DFT results

HISS gives N on O's site in amorphous InGaZnO4 (cooled at 270 K/ps) (at an O site originally bonded to Ga at 1.90 Å, Zn at 1.98 Å, Zn at 2.05 Å, In at 2.19 Å) (remark: a learned potential made the glass; not checked against measurements, and a related check on crystals missed; one site in one model) a ΔE$_{rxn}$ of O vacancy filling (½N$_{2}$ reference, charge 0 → -1, E$_{F}$ = E$_{C}$, negative when favored) of -1.01 eV and a ΔE$_{rxn}$ of O vacancy filling (½N$_{2}$ reference, charge +2 → -1, E$_{F}$ = E$_{C}$, negative when favored) of -0.58 eV.

HSE gives a substitutional fluorine impurity (F_O) in amorphous In-Ga-Zn-O of composition In:Ga:Zn = 1:1:2 (former O site (originally 2 × Zn at 1.94/2.00 Å, 1 × In at 2.12 Å, 1 × Ga at 2.14 Å)) (remark: a learned potential made the glass; not checked against measurements; one site in one model; includes a lasting rearrangement of the glass) a ΔE$_{rxn}$ of O vacancy filling (½F$_{2}$ reference, charge 0 → +1, E$_{F}$ = E$_{C}$, negative when favored) of -3.91 eV and a ΔE$_{rxn}$ of O vacancy filling (½F$_{2}$ reference, charge +2 → +1, E$_{F}$ = E$_{C}$, negative when favored) of -5.08 eV.

DD-PBE0 gives Cl on O's site in amorphous In-Ga-Zn oxide (In:Ga:Zn = 4:2:3) (mean over sites) (remark: a learned potential made the glass; not checked against measurements) a ΔE$_{rxn}$ of O vacancy filling (½Cl$_{2}$ reference, charge 0 → +1, E$_{F}$ = E$_{C}$, negative when favored) of -1.24 eV and a ΔE$_{rxn}$ of O vacancy filling (½Cl$_{2}$ reference, charge +2 → +1, E$_{F}$ = E$_{C}$, negative when favored) of -1.69 eV.

r²SCAN predicts that N on O's site in amorphous In-Zn oxide (In:Zn = 2:1) (at an O site originally bonded to In at 2.09 Å, In at 2.09 Å, In at 2.12 Å) (remark: a learned potential made the glass; not checked against measurements, and a related check on crystals missed; one site in one model; includes a lasting rearrangement of the glass) has a ΔE$_{rxn}$ of O vacancy filling (½N$_{2}$ reference, charge 0 → -1, E$_{F}$ = E$_{C}$, negative when favored) of 1.79 eV and a ΔE$_{rxn}$ of O vacancy filling (½N$_{2}$ reference, charge +2 → -1, E$_{F}$ = E$_{C}$, negative when favored) of 3.16 eV.

HSE gives a substitutional fluorine impurity (F_O) in amorphous In-Ga-Zn-O of composition In:Ga:Zn = 1:3:2 (O site originally coordinated by three Ga atoms at 1.85, 1.87 and 1.89 Å) (remark: a learned potential made the glass; not checked against measurements; one site in one model) a ΔE$_{rxn}$ of O vacancy filling (½F$_{2}$ reference, charge 0 → +1, E$_{F}$ = E$_{C}$, negative when favored) of -3.18 eV and a ΔE$_{rxn}$ of O vacancy filling (½F$_{2}$ reference, charge +2 → +1, E$_{F}$ = E$_{C}$, negative when favored) of -2.91 eV.

HSE06 (relaxed in HSE06) gives amorphous gallium zinc oxide (2:1 Ga:Zn) with one O replaced by F (at an O site with original Ga–O bonds of 1.85 and 2.03 Å and Zn–O bonds of 2.12 and 2.15 Å) (remark: a learned potential made the glass; not checked against measurements; one site in one model) a ΔE$_{rxn}$ of O vacancy filling (½F$_{2}$ reference, charge 0 → +1, E$_{F}$ = E$_{C}$, negative when favored) of -4.16 eV and a ΔE$_{rxn}$ of O vacancy filling (½F$_{2}$ reference, charge +2 → +1, E$_{F}$ = E$_{C}$, negative when favored) of -4.89 eV.

HSE gives the chlorine-on-oxygen substitutional defect in In$_{2}$O$_{3}$ (amorphous) (O site originally coordinated by three In atoms at 2.09, 2.14 and 2.17 Å) (remark: a learned potential made the glass; not checked against measurements; one site in one model) a ΔE$_{rxn}$ of O vacancy filling (½Cl$_{2}$ reference, charge +2 → +1, E$_{F}$ = E$_{C}$, negative when favored) of -0.72 eV.

HSE gives N on O's site in amorphous In-Ga-Zn oxide (In:Ga:Zn = 3:1:1) (at an O site originally bonded to Zn at 1.96 Å, Zn at 2.06 Å, In at 2.08 Å, Zn at 2.14 Å) (remark: a learned potential made the glass; not checked against measurements, and a related check on crystals missed; one site in one model) a ΔE$_{rxn}$ of O vacancy filling (½N$_{2}$ reference, charge 0 → -1, E$_{F}$ = E$_{C}$, negative when favored) of 1.31 eV and a ΔE$_{rxn}$ of O vacancy filling (½N$_{2}$ reference, charge +2 → -1, E$_{F}$ = E$_{C}$, negative when favored) of 1.40 eV.

HSE06 (relaxed in HSE06) gives amorphous indium zinc oxide (1:3 In:Zn) with one O replaced by N (site: O, original first shell: 3 Zn at 1.95/1.98/2.01 Å + 1 In at 2.22 Å) (remark: a learned potential made the glass; not checked against measurements, and a related check on crystals missed; one site in one model) a ΔE$_{rxn}$ of O vacancy filling (½N$_{2}$ reference, charge 0 → -1, E$_{F}$ = E$_{C}$, negative when favored) of -0.38 eV.

HISS predicts that a substitutional nitrogen impurity (N_O) in amorphous In-Ga-Zn-O of composition In:Ga:Zn = 1:4:1 (site: O, original first shell: 3 Ga at 1.85/1.90/2.13 Å + 1 Zn at 2.20 Å) (remark: a learned potential made the glass; not checked against measurements, and a related check on crystals missed; one site in one model) has a ΔE$_{rxn}$ of O vacancy filling (½N$_{2}$ reference, charge 0 → -1, E$_{F}$ = E$_{C}$, negative when favored) of -0.92 eV and a ΔE$_{rxn}$ of O vacancy filling (½N$_{2}$ reference, charge +2 → -1, E$_{F}$ = E$_{C}$, negative when favored) of -1.82 eV.

HSE06 (relaxed in HSE06) gives a substitutional nitrogen impurity (N_O) in amorphous In-Ga-Zn-O of composition In:Ga:Zn = 2:1:2 (averaged across sites) (remark: a learned potential made the glass; not checked against measurements, and a related check on crystals missed) a ΔE$_{rxn}$ of O vacancy filling (½N$_{2}$ reference, charge 0 → -1, E$_{F}$ = E$_{C}$, negative when favored) of 0.37 eV.

HSE predicts that amorphous indium gallium oxide (1:2 In:Ga) with one O replaced by N (O site with Ga–O = 1.83 Å and In–O = 2.06, 2.15 Å before defect formation) (remark: a learned potential made the glass; not checked against measurements, and a related check on crystals missed; one site in one model) has a ΔE$_{rxn}$ of O vacancy filling (½N$_{2}$ reference, charge 0 → -1, E$_{F}$ = E$_{C}$, negative when favored) of -0.24 eV and a ΔE$_{rxn}$ of O vacancy filling (½N$_{2}$ reference, charge +2 → -1, E$_{F}$ = E$_{C}$, negative when favored) of -0.60 eV.

HSE06 (relaxed in HSE06) gives F on O's site in amorphous In-Zn oxide (In:Zn = 1:5) (at an O site originally bonded to Zn at 2.00 Å, Zn at 2.11 Å, In at 2.15 Å, In at 2.21 Å) (remark: a learned potential made the glass; not checked against measurements; one site in one model) a ΔE$_{rxn}$ of O vacancy filling (½F$_{2}$ reference, charge 0 → +1, E$_{F}$ = E$_{C}$, negative when favored) of -4.59 eV and a ΔE$_{rxn}$ of O vacancy filling (½F$_{2}$ reference, charge +2 → +1, E$_{F}$ = E$_{C}$, negative when favored) of -4.23 eV.

HISS gives F on O's site in amorphous Ga2O3 (at an O site originally bonded to Ga at 1.82 Å, Ga at 1.91 Å, Ga at 1.95 Å) (remark: a learned potential made the glass; not checked against measurements; one site in one model) a ΔE$_{rxn}$ of O vacancy filling (½F$_{2}$ reference, charge 0 → +1, E$_{F}$ = E$_{C}$, negative when favored) of -3.85 eV and a ΔE$_{rxn}$ of O vacancy filling (½F$_{2}$ reference, charge +2 → +1, E$_{F}$ = E$_{C}$, negative when favored) of -5.79 eV.

HISS gives amorphous indium zinc oxide (1:2 In:Zn) with one O replaced by Cl (O site with Zn–O = 1.88 Å and In–O = 2.03, 2.05 Å before defect formation) (remark: a learned potential made the glass; not checked against measurements; one site in one model; includes a lasting rearrangement of the glass) a ΔE$_{rxn}$ of O vacancy filling (½Cl$_{2}$ reference, charge 0 → +1, E$_{F}$ = E$_{C}$, negative when favored) of -1.34 eV and a ΔE$_{rxn}$ of O vacancy filling (½Cl$_{2}$ reference, charge +2 → +1, E$_{F}$ = E$_{C}$, negative when favored) of -3.00 eV.

HISS gives N on O's site in amorphous In-Ga oxide (In:Ga = 3:1) (at an O site originally bonded to Ga at 1.82 Å, In at 2.23 Å, In at 2.24 Å) (remark: a learned potential made the glass; not checked against measurements, and a related check on crystals missed; one site in one model) a ΔE$_{rxn}$ of O vacancy filling (½N$_{2}$ reference, charge 0 → -1, E$_{F}$ = E$_{C}$, negative when favored) of 0.10 eV and a ΔE$_{rxn}$ of O vacancy filling (½N$_{2}$ reference, charge +2 → -1, E$_{F}$ = E$_{C}$, negative when favored) of -0.84 eV.

HSE06 (relaxed in HSE06) predicts that amorphous indium zinc oxide (5:1 In:Zn) with one O replaced by Cl (at an O site originally bonded to Zn at 2.04 Å, In at 2.27 Å, In at 2.32 Å, In at 2.43 Å, In at 2.53 Å) (remark: a learned potential made the glass; not checked against measurements; one site in one model) has a ΔE$_{rxn}$ of O vacancy filling (½Cl$_{2}$ reference, charge +2 → +1, E$_{F}$ = E$_{C}$, negative when favored) of -1.41 eV.

r²SCAN predicts that amorphous gallium zinc oxide (1:1 Ga:Zn) with one O replaced by F (O site originally coordinated by three Ga atoms at 1.88, 1.88 and 1.97 Å) (remark: a learned potential made the glass; not checked against measurements; one site in one model) has a ΔE$_{rxn}$ of O vacancy filling (½F$_{2}$ reference, charge 0 → +1, E$_{F}$ = E$_{C}$, negative when favored) of -4.16 eV and a ΔE$_{rxn}$ of O vacancy filling (½F$_{2}$ reference, charge +2 → +1, E$_{F}$ = E$_{C}$, negative when favored) of -4.72 eV.

DD-PBE0 gives a substitutional nitrogen impurity (N_O) in amorphous In-Ga-Zn-O of composition In:Ga:Zn = 1:1:4 (site: O, original first shell: 3 Zn at 1.91/1.95/1.96 Å + 1 In at 2.18 Å) (remark: a learned potential made the glass; not checked against measurements, and a related check on crystals missed; one site in one model) a ΔE$_{rxn}$ of O vacancy filling (½N$_{2}$ reference, charge 0 → -1, E$_{F}$ = E$_{C}$, negative when favored) of 0.45 eV and a ΔE$_{rxn}$ of O vacancy filling (½N$_{2}$ reference, charge +2 → -1, E$_{F}$ = E$_{C}$, negative when favored) of -0.60 eV.

DD-PBE0 gives amorphous gallium zinc oxide (1:2 Ga:Zn) with one O replaced by N (oxygen site, original nearest neighbors: Ga 1.92 Å, Zn 1.96 Å, Zn 1.99 Å, Zn 2.09 Å) (remark: a learned potential made the glass; not checked against measurements, and a related check on crystals missed; one site in one model) a ΔE$_{rxn}$ of O vacancy filling (½N$_{2}$ reference, charge 0 → -1, E$_{F}$ = E$_{C}$, negative when favored) of -0.42 eV and a ΔE$_{rxn}$ of O vacancy filling (½N$_{2}$ reference, charge +2 → -1, E$_{F}$ = E$_{C}$, negative when favored) of -2.17 eV.

r²SCAN predicts that amorphous indium gallium oxide (1:1 In:Ga) with one O replaced by F (local environment of the original O: three Ga–O bonds (1.89, 1.92, 2.20 Å), one In–O bond (2.16 Å)) (remark: a learned potential made the glass; not checked against measurements; one site in one model) has a ΔE$_{rxn}$ of O vacancy filling (½F$_{2}$ reference, charge 0 → +1, E$_{F}$ = E$_{C}$, negative when favored) of -4.68 eV and a ΔE$_{rxn}$ of O vacancy filling (½F$_{2}$ reference, charge +2 → +1, E$_{F}$ = E$_{C}$, negative when favored) of -4.13 eV.

DD-PBE0 gives amorphous indium zinc oxide (1:1 In:Zn) with one O replaced by N (local environment of the original O: three Zn–O bonds (1.93, 1.95, 2.18 Å), one In–O bond (2.05 Å)) (remark: a learned potential made the glass; not checked against measurements, and a related check on crystals missed; one site in one model) a ΔE$_{rxn}$ of O vacancy filling (½N$_{2}$ reference, charge 0 → -1, E$_{F}$ = E$_{C}$, negative when favored) of 1.18 eV and a ΔE$_{rxn}$ of O vacancy filling (½N$_{2}$ reference, charge +2 → -1, E$_{F}$ = E$_{C}$, negative when favored) of 1.01 eV.

HISS predicts that N on O's site in amorphous In-Ga-Zn oxide (In:Ga:Zn = 5:1:6) (mean over sites) (remark: a learned potential made the glass; not checked against measurements, and a related check on crystals missed) has a ΔE$_{rxn}$ of O vacancy filling (½N$_{2}$ reference, charge 0 → -1, E$_{F}$ = E$_{C}$, negative when favored) of 0.67 eV and a ΔE$_{rxn}$ of O vacancy filling (½N$_{2}$ reference, charge +2 → -1, E$_{F}$ = E$_{C}$, negative when favored) of 0.19 eV.

HISS gives amorphous indium gallium oxide (1:5 In:Ga) with one O replaced by N (O site originally coordinated by three Ga atoms at 1.80, 1.85 and 1.95 Å) (remark: a learned potential made the glass; not checked against measurements, and a related check on crystals missed; one site in one model) a ΔE$_{rxn}$ of O vacancy filling (½N$_{2}$ reference, charge 0 → -1, E$_{F}$ = E$_{C}$, negative when favored) of -0.30 eV and a ΔE$_{rxn}$ of O vacancy filling (½N$_{2}$ reference, charge +2 → -1, E$_{F}$ = E$_{C}$, negative when favored) of -3.12 eV.

DD-PBE0 gives a substitutional chlorine impurity (Cl_O) in amorphous In-Ga-Zn-O of composition In:Ga:Zn = 1:2:1 (former O site (originally 2 × Ga at 1.84/1.93 Å, 1 × In at 2.10 Å, 1 × Zn at 2.30 Å)) (remark: a learned potential made the glass; not checked against measurements; one site in one model; includes a lasting rearrangement of the glass) a ΔE$_{rxn}$ of O vacancy filling (½Cl$_{2}$ reference, charge 0 → +1, E$_{F}$ = E$_{C}$, negative when favored) of -0.55 eV and a ΔE$_{rxn}$ of O vacancy filling (½Cl$_{2}$ reference, charge +2 → +1, E$_{F}$ = E$_{C}$, negative when favored) of -2.17 eV.

HSE gives F on O's site in amorphous In-Ga-Zn oxide (In:Ga:Zn = 4:1:1) (at an O site originally bonded to Ga at 2.00 Å, Zn at 2.07 Å, In at 2.27 Å, In at 2.30 Å) (remark: a learned potential made the glass; not checked against measurements; one site in one model) a ΔE$_{rxn}$ of O vacancy filling (½F$_{2}$ reference, charge +2 → +1, E$_{F}$ = E$_{C}$, negative when favored) of -3.77 eV.

r²SCAN gives F on O's site in amorphous In-Ga-Zn oxide (In:Ga:Zn = 3:2:1) (at an O site originally bonded to Ga at 1.86 Å, Ga at 1.95 Å, In at 2.15 Å) (remark: a learned potential made the glass; not checked against measurements; one site in one model; includes a lasting rearrangement of the glass) a ΔE$_{rxn}$ of O vacancy filling (½F$_{2}$ reference, charge 0 → +1, E$_{F}$ = E$_{C}$, negative when favored) of -5.35 eV and a ΔE$_{rxn}$ of O vacancy filling (½F$_{2}$ reference, charge +2 → +1, E$_{F}$ = E$_{C}$, negative when favored) of -4.48 eV.

HSE06 (relaxed in HSE06) predicts that a substitutional fluorine impurity (F_O) in amorphous In-Ga-Zn-O of composition In:Ga:Zn = 2:1:3 (at an O site with original Zn–O bonds of 1.94 and 1.97 Å and In–O bonds of 2.12 and 2.27 Å) (remark: a learned potential made the glass; not checked against measurements; one site in one model) has a ΔE$_{rxn}$ of O vacancy filling (½F$_{2}$ reference, charge 0 → +1, E$_{F}$ = E$_{C}$, negative when favored) of -4.13 eV and a ΔE$_{rxn}$ of O vacancy filling (½F$_{2}$ reference, charge +2 → +1, E$_{F}$ = E$_{C}$, negative when favored) of -3.94 eV.

HSE gives F on O's site in amorphous In-Ga-Zn oxide (In:Ga:Zn = 3:1:2) (at an O site originally bonded to Ga at 1.80 Å, In at 2.07 Å, In at 2.24 Å) (remark: a learned potential made the glass; not checked against measurements; one site in one model) a ΔE$_{rxn}$ of O vacancy filling (½F$_{2}$ reference, charge 0 → +1, E$_{F}$ = E$_{C}$, negative when favored) of -4.40 eV and a ΔE$_{rxn}$ of O vacancy filling (½F$_{2}$ reference, charge +2 → +1, E$_{F}$ = E$_{C}$, negative when favored) of -4.06 eV.